| Formula | Space group | System | Functional | Remark | Result |
|---|---|---|---|---|---|
| clean Ge(100)-p(2×2) with buckled dimers | - | band of the rock of CH3 bonded to N (mixed with the antisymmetric N-C stretch of CH3 bonded to N; the 3rd highest in wavenumber of 3 such; 7 modes per cell) at the reacting site after the step Hf(NMe2)4 → Hf(NMe2)3* + NMe2*, 1.3 nm² supercell | rev-vdW-DF2 | the product may have lower forms | intensity-weighted mean harmonic frequency 1045 1/cm |
| the reaction RhCl(PF3)2* → RhCl(PF3)* + PF3* on Rh(211) precovered with 11.2 B per nm² | - | 1.78 nm² cell | rev-vdW-DF2 | the surface itself rearranges | TS Rh···P distance (bond cleavage) 3.32 Å; rigid-slab imaginary frequency at the first-order saddle point, given as a positive number 31 1/cm; net Bader charge of the adsorbate at the transition state -0.58 e; E<sub>ZPE</sub>(TS) − E<sub>ZPE</sub>(IS) -0.02 eV |
| splitting of Al(CH<sub>3</sub>)<sub>2</sub>* into Al(CH<sub>3</sub>)* and CH<sub>3</sub>* on the NiAl(100) surface with aluminum as the outermost layer | - | - | optB88-vdW//rev-vdW-DF2 | the same calculation in rev-vdW-DF2 missed its lab check | forward barrier E<sub>a</sub>,fwd, referenced to the adsorbed reactant 0.01 eV |
| niobium phosphide (NbP) | I4<sub>1</sub>md | unsupported (112) film with a thickness of 1.09 nm, made, 10 atomic planes, different top and bottom terminations (top: Nb), ordered array of 3.4 N adatoms per nm² on the upper surface | RPBE on rescaled r²SCAN geometries | functionals differ widely on its moments | largest atomic moment, m<sub>max</sub> 0.15 μB; algebraically smallest magnetic moment on any atom (largest moment defined as positive) -0.02 μB; net magnetic moment per 21-atom cell (sum of atomic moments) 0.18 μB |
| adsorbate-free AlN(10-10) | - | reaction AsH3(g) → AsH2* + H* (dissociative adsorption; AsH2 goes to the Al atom and H to the N atom) at two top atoms that face each other across a trough (bare Al and bare N), 1.23 nm² surface cell | HSE06-D3(BJ)//r²SCAN+rVV10 | not checked against measurements | energy of adsorption of the unreacted species (exothermic taken as negative) -1.15 eV; E(product) − E(separated reactants) -2.18 eV |
| H/Si(001)-(2×1) (fully covered apart from the reacting sites) | - | band of the umbrella of GeH3 bonded to Ge (one mode per cell) at the reacting site after the step Ge2H6(g) → Ge2H5* + H* (at the two atoms of one dimer (bare Si and bare Ge)), 2.4 nm² supercell | GGA-PBEsol | the product may have lower forms | band position (harmonic approximation) 745 1/cm |
| amorphous oxide of In and Zn in the atomic ratio 1:2 | - | O atom (bonded to 2 In and 2 Zn at 1.90 to 2.27 Å), quenched structure 7, no defects | r²SCAN with semicore states | such values missed their lab check; a learned potential made the glass | oxygen-17 quadrupolar coupling C_Q 1.46 MHz |
| c-BAs | - | Ti in an interstitial position, q = +1, S = 3/2, without phonon–carrier scattering, n<sub>def</sub> = 1×10²⁰ cm⁻³ | PBEsol (partly with r²SCAN force constants) + T-matrix and Boltzmann transport | the same calculation in r2SCAN missed its lab check on dopants that give free carriers; leaves out scattering by the defect's spin or reorientation | LTC at 300 K with a 20 nm boundary MFP 15.2 W/mK; LTC at 300 K with a 100 nm boundary MFP 34.4 W/mK; LTC at 300 K with a 1000 nm boundary MFP 67.3 W/mK |
| molybdenum silicide (Mo<sub>3</sub>Si) | Pm-3n | Mn<sub>i</sub> migration | r²SCAN | - | Bader charge on Mn at the saddle point -0.45 e; μ(Mn) at the transition state 1.07 μB; saddle-point relaxation volume 18.8 Å3; shortest Mn-Mo interatomic distance at the saddle point 2.06 Å; shortest Mn-Si interatomic distance at the saddle point 2.11 Å |
| the aqueous cleavage of the Si-O bond of Si((CH2)3NH2)(OH)2-OSiH3 (a cluster model of a low-k film or a silane's monolayer) by acid hydrolysis with H3O⁺ | - | 3 further explicit waters, etchant at 1 mol/L, associative path | LC-ωPBE-D3(BJ)/SMD//B3LYP-D4 | this method missed its lab check; the change with temperature is unreliable | log₁₀(k<sub>TST</sub>/s⁻¹) per bond (80 °C, [etchant] = 1 M) -0.6; log₁₀(k<sub>TST</sub>/s⁻¹) per bond (160 °C, [etchant] = 1 M) 1.7 |
| individual Zr atom on the (111) surface of Au | - | - | transition-state theory on r²SCAN+rVV10 | this method missed its lab check on barriers; the adatom is metastable, as it's lower once it enters or rearranges the surface; only a scale, as the barrier is under 3 kT | adatom hop rate per path along the easy diffusion direction at 25 °C 3.2e+11 s⁻¹; adatom hop rate per path along the easy diffusion direction at 100 °C 5.3e+11 s⁻¹; adatom hop rate per path along the easy diffusion direction at 250 °C 9.5e+11 s⁻¹; adatom hop rate per path along the easy diffusion direction at 400 °C 1.3e+12 s⁻¹ |
| complex between the products In(PH<sub>2</sub>)F<sub>2</sub> and HF of the gas-phase InF<sub>3</sub> + PH<sub>3</sub> protolysis | - | spin singlet | ωB97X-D3(BJ) | - | d(In–F) for the bond broken by the reaction 2.35 Å; Mayer bond order of the In–F bond broken in the reaction 0.27; d(H–P) for the bond broken by the reaction 4.11 Å; Mayer bond order of the H–P bond broken in the reaction 0.00; d(In–P) for the bond formed by the reaction 2.43 Å; MBO(In–P) for the bond formed during the reaction 1.10 |
| clean (11-20)-oriented InN surface | - | reaction C3H8(g) → CH(CH3)2* + H* (dissociative adsorption; CH(CH3)2 goes to the In atom and H to the N atom) at two bonded surface atoms (bare In and bare N), surface cell area 1.40 nm² | RPBE//r²SCAN+rVV10 | r2SCAN+rVV10 missed its lab check on barriers; the saddle covers only part of the step | barrier height referenced to the adsorbed state 1.47 eV; TS energy vs. separated reactants 1.71 eV |
| fluorinated (-111) facet of m-HfO<sub>2</sub> carrying 18.3 F per square nanometre | - | reaction HfH* + 3 F* → Hf vacancy + HfHF3(g) at a top Hf atom (originally bonded to 6 F; already out on the surface, 6.3 Å from its lattice site), rebuilt surface, 1.31 nm² simulation cell | RPBE//r²SCAN+rVV10 | not checked against measurements; the surface has many rebuilt forms, and lower ones may exist; the surface is metastable, as it has a lower form | etch product desorption energy 0.08 eV |
| clean diamond(100) in the symmetric-dimer (2×1) structure | - | Cl atom (in CH2AlCl; bonded to Al) of reacted AlMe2Cl (split into CH2AlCl (on C), CH3 (on C) and H (on C)), coverage 0.99 × 10¹⁴ cm⁻² | HSE06 ΔSCF on r²SCAN+rVV10 geometries | its lab check passed, but had no case like this; other products may be lower | binding energy E<sub>b</sub> of the chlorine 2p3/2 level with respect to the vacuum level of the surface without adsorbates (calibrated to one measured line) 205.25 eV |
| amorphous oxide of In and Zn in the atomic ratio 2:1 | - | In atom (neighbours O at 2.07, 2.19, 2.22, 2.27 and 2.35 Å; H at 1.83 Å; nearest metal In at 3.12 Å; 1.83 Å from the defect) at interstitial H (charge -1; as H on metal; nearest metals In at 1.8 Å, In at 2.1 Å, In at 2.4 Å, Zn at 3.0 Å and Zn at 3.1 Å) | HSE06 on r²SCAN geometries | such values missed their lab check, which had only other elements; a learned potential made the glass; usually not the lowest form at this charge | indium-115 quadrupolar coupling C_Q -307 MHz; EFG asymmetry parameter η 0.26 |